crystal	symmetry	case	method	remark	formation energy per atom [eV per atom]
ordered PdTe$_{1.75}$Se$_{0.25}$	#146	-	MACE-MPA-0 (machine-learned potential)	-	-0.33
Cd2Bi2S4IBr	Cm	-	LDA	doubtful: it includes the strain energy of another functional's geometry	-0.67
ordered InSe$_{0.5}$S$_{0.5}$	#8	2D sheet, 1 ML	PBE+D3(BJ)	-	-0.47
Pb$_{4}$TlCs$_{3}$Br$_{12}$	#6	-	AM05	-	-1.36
α2-GaTi$_{3}$	-	-	PBEsol	-	-0.36
PbCoNb	#216	-	PBE	-	0.12
TaScO$_{4}$	#2	-	PBEsol	-	-3.29
Ta$_{2}$PdTe$_{2}$SSe$_{3}$	-	2D sheet	PBEsol	doubtful: it includes the strain energy of another functional's geometry	-0.59